First-principles data

first intermediate in the aqueous cleavage of the Si-N bond of Si(OH)2-NH in the ring Si(OH)2NH(SiH2NH)3 (a cluster model of silicon nitride) by F⁻, 3 further explicit waters, etchant at 1 mol/L, associative path; at this point: adduct / B3LYP-D4/C-PCM / d(Si–N) for the bond to the leaving group: 1.740 Å / length of the new Si-F bond: 1.834 Å / entering group–reaction centre–leaving group bond angle: 86 °
GaF3(01-12) at its fivefold site, reaction Ga* + 3 F* + 3 CH4(g) → Ga vacancy + Ga(CH3)3(g) + 3 HF(g) at a top Ga atom (originally bonded to 5 F), 2.01 nm² cell / r2SCAN+rVV10 (remark: this method missed its lab check on which materials etch) / ΔE_overall per atom removed: 7.79 eV
the gas-phase reaction MoF6 + Si(CH3)(OSiH3)3 → Mo(CH3)F5 + SiF(OSiH3)3, second reactant: a molecular model of a methyl; surface modeled: a low-k organosilicate / ωB97X-D3(BJ) / entropy of activation at 298 K and 1 bar (singlet pathway, from separated reactants): -203.3 J/(mol K) / ZPE correction to the singlet barrier height measured from the isolated reactants: 6.4 kJ mol⁻¹
low-density amorphous InGaZnO4 (4.75 g/cm³), O atom (bonded to 1 Ga and 2 Zn at 1.80 to 2.01 Å), non-defective cell, melt-quench realization 6 / DFT-r2SCAN (remark: such values missed their lab check; a learned potential made the glass) / ¹⁷O quadrupolar coupling constant C_Q: 4.03 MHz / EFG asymmetry parameter η: 0.47
fluorosilicate glass (SiOF) with 7% F (modelled as Si36F8O68), reaction Si-F + H2O → Si-OH + HF of one molecule with one Si-F bond, at one 1.58 Å bond picked as typical, with the attacked Si bonded to F at 1.58, O at 1.60, O at 1.62 and O at 1.62 Å, and the leaving F to 1 Si / r2SCAN+rVV10 (remark: barely checked against measurements; the glass is a bond-switching model; probably about 0.2 eV too low, to judge by coupled cluster on molecules) / transition state energy E_TS (referenced to the free gas and pristine glass): 0.87 eV / E_a (from the molecule's lowest state next to the bond): 1.32 eV
the Ti adatom on Si-terminated C54 TiSi2(111), top atoms shifted to the lowest form found in the cut's own cell, with a the shortest axis and c the longest / r2SCAN + transition-state theory with r2SCAN vibrations (remark: this method missed its lab check on pure metals' adatoms; a lower path may exist; the path runs obliquely to this direction) / log10 D_defect (cm²/s) at 300 °C, ⊥ [-110]: -15.7 / common logarithm of the surface mass-transport product δD (cm³/s) across [-110] in stoichiometric material at 100 °C: -41.8 / common logarithm of the surface mass-transport product δD (cm³/s) across [-110] in stoichiometric material at 300 °C: -30.9 / common logarithm of the surface mass-transport product δD (cm³/s) across [-110] in stoichiometric material at 400 °C: -27.8
the reaction CH2C* → CHC* + H* on Si-terminated PtSi(011) (axes b < a < c) / RPBE//rev-vdW-DF2 (remark: the surface itself rearranges) / energy barrier for the surface reaction from the adsorbed initial state: 0.88 eV
reaction of adsorbed H2 with adsorbed F to form adsorbed HF and adsorbed H on iridium (111) / r2SCAN+rVV10//rev-vdW-DF2 (remark: the same calculation in rev-vdW-DF2 missed its lab check; a stray imaginary mode, so a lower structure may lie near; no saddle was found on the path; the top lies below the separated reactants or products) / forward barrier on the proposed reaction coordinate, measured from the reactants adsorbed apart from each other: -0.01 eV
hydroxylated monoclinic HfO2(-111), with 2.3 terminal OH and 2.3 bridging OH per nm², band of the C-C stretch of CH3 bonded to C (mixed with the skeletal bend at Zn bonded to C and two O; one mode per cell) at the reacting site after the step O-H* + ZnEt2 → O-ZnEt* + C2H6, 1.3 nm² cell / rev-vdW-DF2 (remark: such values missed their lab check in r2SCAN+rVV10; the product may have lower forms) / harm. freq.: 979 1/cm
hydroxylated m-ZrO2(-111) with 4.5 bridging OH/nm², reaction O-H* + Hf(NMe2)4 → O-Hf(NMe2)3* + HNMe2 (Hf(NMe2)4 = tetrakis(dimethylamido)hafnium) at a full inhibitor layer of acetylacetone (enol) (bound by Hacac + OH* → C5H7O2* + H2O; 3.0 per nm²), 1.33 nm² surface unit cell / HSE06-D3(BJ)//r2SCAN+rVV10 (remark: not checked against measurements; the separated products may be too high) / reaction energy from the separated reactants to the separated products: 0.98 eV
alpha-Ga2O3 in R-3c, Y on Ga's site, neutral / DFT-HSE06 / d(Y–O) for the 3 closest O atoms: 2.10 Å / longitudinal force constant Φ_L(Y–O) for the 3 O atoms nearest to Y: 11.1 eV/Å² / interatomic distance r between Y and its 4th–6th closest O atoms: 2.28 Å / Y–O stretching force constant for the 4th to 6th nearest O atoms: 3.7 eV/Å²
chlorine abstraction from CpTiCl3* by AlCl3* to yield CpTiCl2* and AlCl4* on the Al-terminated (110) surface of γ-TiAl / r2SCAN+rVV10//rev-vdW-DF2 (remark: this method puts whole depositions too far uphill; the energy of spin polarization is rev-vdW-DF2's; the slab's lower magnetic state isn't used) / reaction energy for separately adsorbed reactants and products: -0.66 eV
PF3 adsorbed on Mo(110) precovered with 6.8 O per nm², 1.75 nm² cell / optB88-vdW//rev-vdW-DF2 (remark: the same calculation in rev-vdW-DF2 missed its lab check on clean surfaces; the clean surface's cell may differ in width) / ΔE_ads relative to the clean surface (positive = weaker adsorption): 0.12 eV
zinc-blende GaAs in F-43m, 300 K, relaxation-time approximation / r2SCAN + Boltzmann transport (3- and 4-phonon and isotope scattering) / frequency at which the cumulative κ_L reaches 10% of its total: 0.55 THz / frequency at which the cumulative κ_L reaches 50% of its total: 1.8 THz / frequency at which the cumulative κ_L reaches 90% of its total: 3.9 THz
α-cristobalite SiO2 (101) with silanol number α_OH = 4.9 nm⁻² (single silanols), Cl atom (bonded to 2 Al) of intact adsorbed Al2Cl6, at a coverage of 0.61/nm² / r2SCAN ΔSCF on r2SCAN+rVV10 geometries (remark: not checked against measurements; partly dissociated, with a bond stretched by over 18%; at best metastable, as a reacted form is lower) / Cl 2p3/2 core-level shift with respect to Cl bound to 2 Al atoms in gaseous Al2Cl6: -1.34 eV / Cl 2p3/2 initial-state shift vs. Cl bound to 2 Al in Al2Cl6(g): -0.58 eV / final-state term of ΔBE(Cl 2p3/2) vs. gas-phase Al2Cl6 (reference Cl bonded to 2 Al): -0.76 eV
clean Al-adatom-reconstructed AlN(0001)-2×2, reaction SiH4(g) → SiH3* + H* (dissociative adsorption; SiH3 goes to the Al adatom and H to the Al rest atom) at an adatom and the nearest rest atom (bare Al and bare Al), 1.00 nm² surface cell / transition-state theory on r2SCAN+rVV10 (remark: this method missed its lab check on barriers; other bonds change too) / log10 of the reaction rate per free site (s⁻¹) from the gas phase at 1 Torr and 1100 °C: 4.3 / log10 of the reaction rate per free site (s⁻¹) from the gas phase at 1 Torr and 1350 °C: 4.2 / log10 of the reaction rate per free site (s⁻¹) from the gas phase at 1 Torr and 1600 °C: 4.2
wet-etch step in which aqueous OH⁻ breaks the Sc-N bond of the ScN cluster model Sc(OH)2(H2O)-NHSc(OH)2(H2O), hydrolytic pathway, 1 M etchant, 3 added explicit waters / PBE0-D3(BJ)/SMD//B3LYP-D4 (remark: this method missed its lab check; the change with temperature is unreliable; the metal has fewer neighbors than in many solids, so may react far more easily than its film; the metal may hold too few waters; ωB97M-V's barriers on metals are below measured ones; forms with a further bridge, which can be much lower, were left out) / decadic logarithm of the Eyring–Polanyi rate per bond in s⁻¹ at 80 °C with etchant at 1 mol dm⁻³: 7.6
second transition state in the aqueous cleavage of the Si-O bond of Si(OSiH3)(OH)2-OSiH3 (a cluster model of SiO2) by two HF, 3 further explicit waters, etchant at 1 mol/L, its parts already together, associative path; at this point: H transfer / ωB97M-V/SMD//B3LYP-D4 / Si-O Wiberg bond order (bond to the leaving group): 0.44 / charge of the central Si in Knizia's intrinsic atomic orbital scheme: 1.92 e / intrinsic atomic orbital (IAO) charge of the departing oxygen: -0.89 e
reaction Co(iPr-amd)2* + O* → Co(CH3CH(CH2)NC(CH3)NCH(CH3)CH3)(iPr-amd)* + OH* on Co(0001), iPr-amd: N,N'-diisopropylacetamidinate / harmonic transition-state theory on RPBE//rev-vdW-DF2 (remark: the barrier may be far too high, as the path may not begin at the reactant's lowest pose) / 200 °C forward rate constant per site at unit coverages, log10(k/s⁻¹): -15.7 / 300 °C forward rate constant per site at unit coverages, log10(k/s⁻¹): -11.1 / 400 °C forward rate constant per site at unit coverages, log10(k/s⁻¹): -7.8 / log10 k_b (s⁻¹ per site, unit coverages) at 300 °C: -5.9
Al+Ta co-substituted Hf0.5Zr0.5O2 with the tetragonal P42/nmc structure (cation-site fractions: 3.12% Al, 3.12% Ta), fully relaxed, single Hf15Zr15AlTaO64 SQS / DFT-HSE06 (remark: not checked against measurements; the tetragonal cell is distorted, and is tetragonal only on average) / shortest axis of the pseudocubic unit cell: 5.063 Å / intermediate pseudocubic lattice parameter: 5.070 Å / pseudocubic long-axis length: 5.207 Å
the gas-phase dissociation CuCl(py)⁺ → Cu(py) + Cl⁺, py: pyridine / ωB97M-V//ωB97X-D3(BJ) (remark: not checked against measurements; the double hybrid and the other functionals disagree) / 0 K dissociation energy: 9.59 eV
Zn-O bond cleavage in Zn(OH)(H2O)2-OZn(OH)(H2O)2 (a cluster model for In, Ga, Zn or Sn oxides such as IGZO or ITO) by H2PO4⁻ in aqueous solution, with 3 extra explicit water molecules and 1 M etchant, route where the new group first attaches to the metal / r2SCAN-D4/SMD//B3LYP-D4 (remark: this method missed its lab check; no saddle was found, so a constrained structure stands in for it; includes the metal's uptake of water; the metal may hold too few waters; forms with a further bridge, which can be much lower, were left out) / ΔG(separated reactants → transition state 2) for forming the Zn–O bond at 25 °C: -27.5 kJ mol⁻¹
β-Si3N4(0001) with 6.0 OH and 6.0 NH per nm², reaction O-H* + Ru(cymene)(chd) → O-Ru(cymene)(chd·H)* (Ru(cymene)(chd) = (1,3-cyclohexadiene)(p-cymene)ruthenium), 1.50 nm² cell / r2SCAN+rVV10 (remark: the slab has a lower form) / final-state (FS) bond length of the new H–C bond: 1.09 Å / final-state (FS) bond length of the new Ru–O bond: 2.18 Å
reaction Ru(Me-amd)2(CO)2* + H* → Ru(Me-amd)(CO)2* + HMe-amd* on Ru(10-11), HMe-amd: N,N'-dimethylacetamidine, Me-amd: N,N'-dimethylacetamidinate / RPBE//rev-vdW-DF2 (remark: the saddle is only one stage's, and another may be higher; DFT didn't follow the whole path) / E_a relative to separately adsorbed reactants: 1.42 eV
hydroxylated α-Al2O3(0001) surface with 15.3 bridging OH groups per nm², band of the bend of OH bonded to two Al (mixed with the bend of OH bonded to two Al and Hf; the lower in wavenumber of 2 such; 3 modes per cell) at the reacting site after the step O-H* + HfI4 → O-HfI3* + HI, 1.4 nm² supercell / r2SCAN+rVV10 (remark: such values missed their lab check in r2SCAN+rVV10; the product may have lower forms) / ω_harm (intensity-weighted mean): 838 1/cm
t-Hf0.5Zr0.5O2 (101) slab in vacuum (P42/nmc, 10 cation layers), 3.6 x 3.6 x 5.2 Å reference cell for hkl, interleaved Hf and Zr planes, uncovered surfaces / one-shot HSE06 on r2SCAN+rVV10 orbitals and geometries (remark: this method missed its lab check; the k-mesh can miss a band edge) / IE from the bulk valence band edge (two-face mean): 8.30 eV
amorphous In-Ga-Zn-O (In:Ga:Zn = 2:1:2), O atom (bonded to 3 In and 1 Ga; 3.33 Å from the defect) at an O vacancy (charge +2; the missing O was bonded to 2 In and 1 Zn; nearest metals In at 2.1 Å, In at 2.4 Å, Zn at 2.7 Å, Ga at 3.1 Å and Zn at 3.4 Å) / HSE06 on r2SCAN geometries (remark: such values missed their lab check; a learned potential made the glass) / ¹⁷O quadrupolar coupling constant C_Q: -1.42 MHz
the aqueous cleavage of the Si-N bond of SiF-NH at a corner of the cage Si4(NH)6, whose other corners bear H (a cluster model of silicon nitride) by HF with H3O⁺, 3 further explicit waters, etchant at 1 mol/L, its parts already together, associative path / r2SCAN-D4/SMD//B3LYP-D4 (remark: this method missed its lab check; ωB97M-V's Si-N barriers are far below those from measured etch rates) / free energy of activation ΔG_act (25 °C, max. rise from reactants or any prior minimum): 10.1 kJ mol⁻¹ / log10 of the Eyring rate constant per bond (s⁻¹) at 25 °C and 1 M preassociated etchant: 11.0
aqueous conversion of [Fe(H3SiO4)2(H2O)4]⁺ (octahedral, sextet, ligand bound by 2 O, protonated at O ×6) to [Fe(H3SiO4)2(H2O)3]⁺ (trigonal bipyramidal, sextet, ligand bound by 2 O, protonated at O ×6), balanced by liquid water; ligand, in any protonation state: silicate / LC-ωPBE-D3(BJ)/SMD//B3LYP-D4 with no outer waters (remark: not checked against measurements) / standard Gibbs energy difference (products − reactants) at 25 °C: -1.1 kJ mol⁻¹
hexagonal zinc sulphide in P6_3mc, 1/3[2-1-10](0001) slip, cut between bilayers, i.e. shuffle set / PBEsol on r2SCAN geometries (remark: not checked against measurements) / unstable stacking-fault energy, relaxed only along the normal: 931 mJ/m²
the gas-phase ion-pair formation e⁻ + SeMe(NCO) → SeMe⁺ + NCO⁻ + e⁻ / B2GP-PLYP-D3(BJ)//ωB97X-D3(BJ) (remark: not checked against measurements) / thermodynamic threshold energy at 0 K: 7.89 eV
bare NiSi(010), in the setting Pnma, whose b is the shortest axis, reaction MoCl5 → MoCl4* + Cl* at a full inhibitor layer of (dimethylamino)trimethylsilane (bound by SiMe3(NMe2) → SiC5H14N* + ½ H2; 0.9 per nm²), 1.13 nm² cell, gas at 10 Pa / transition-state theory on optB88-vdW//r2SCAN+rVV10 (remark: not checked against measurements; an unconfirmed saddle; the slab has a lower form; with estimated vibrations) / log10 of the reaction probability per surface collision at 400 °C: 0.0